compound & symmetry & case & theory & remark & result \\
\hline
Sn$_{5}$Te$_{6}$(110) surface & C2/m & 6.2 Å film & r²SCAN+D3(BJ)-ATM & - & γ$_{surf}$ 0.28 J m-2 \\
Co$_{3}$Cu$_{2}$Al$_{2}$ & R3m & - & MACE-MPA-0 (machine-learned potential) & - & lowest ω$_{opt}$(Γ) (< 0 if imaginary) 59.68 cm^-1 \\
Zr2Ta4C5Si & Pm & - & DFT (r2SCAN) & - & a 5.619 Å; lattice constant b 3.211 Å; length of lattice vector c 8.643 Å \\
Ag$_{2}$TeI$_{6}$ & P$\bar{3}$1m & atomically thin sheet, 4 layers & rVV10 & - & cleavage energy E$_{cl}$ 0.31 J m-2 \\
Zn$_{4}$O$_{3}$S & I$\bar{4}$2m & sulfur-site arsenic, 1 in 4 & RS-DDH & - & calculated maximum gap around the Fermi energy 0.308 eV; calculated E$_{LUMO}$ − E$_{HOMO}$ 0.000 eV; total spin moment per cell 1 Bohr magnetons; largest single-site spin moment (m$_{max}$) 0.316 Bohr magnetons \\
YSc$_{2}$S$_{3}$(11$\bar{2}$0) surface & P$\bar{3}$m1 & 5.6 Å film & DFT (PBEsol) & - & γ$_{surf}$ 1.13 J m-2 \\
Au$_{8}$CuGe$_{2}$ & C2/m & - & DFT (PBEsol) & - & lowest ω$_{opt}$(Γ) (< 0 if imaginary) 26.00 cm^-1 \\
La$_{2}$YAg & C2/m & neutral native silver interstitial, 32-atom cell & GAM & - & density of states N(E) averaged over approximately E$_{F}$ ± 0.4 eV 1.439 states/eV per atom \\
UCo$_{3}$ & C2/m & cobalt-site iron (site 1 of 3), 1 in 27 & DFT (PBEsol) & - & substitution energy 0.18 eV \\
Sn5STe4 & R-3m & (11-20) surface, 6.6 Å film & DFT (PBEsol) & - & ionisation energy 4.37 eV \\
Sr2CaPt7Si2 & C2/m & neutral Si vacancy, 36-atom cell & hybrid DFT (HSE06) & - & density of states N(E) averaged over approximately E$_{F}$ ± 0.4 eV 0.256 states/eV per atom \\
LaNi$_{2}$Al$_{5}$(010) surface & Immm & 10.5 Å film & DFT (r2SCAN) & - & electron work function 3.98 eV \\
Ba$_{3}$ScNb$_{2}$O$_{9}$ & P$\bar{3}$m1 & neutral barium-site vacancy (site 2 of 2), 45-atom cell & r²SCAN+SOC & doubtful: the average over energy may be far from the value at the Fermi level itself, and can even change the other way & density of states N(E) averaged over approximately E$_{F}$ ± 0.4 eV 0.156 states/eV per atom \\
InAsF6 & R-3 & (11-20) surface, 3.8 Å film & DFT (r2SCAN) & - & γ$_{surf}$ 0.11 J m-2 \\
Ti$_{2}$Co$_{3}$Al(100) surface & Cmmm & 8.2 Å film & DFT (r2SCAN) & doubtful & γ$_{surf}$ 2.38 J m-2 \\
Fe3Co3Ni & R3m & - & DFT (PBEsol) & - & density of states N(E) averaged over approximately E$_{F}$ ± 0.2 eV 1.230 states/eV per atom; degree of spin polarisation around E$_{F}$ -29.91 %; largest single-site spin moment (m$_{max}$) 2.368 Bohr magnetons \\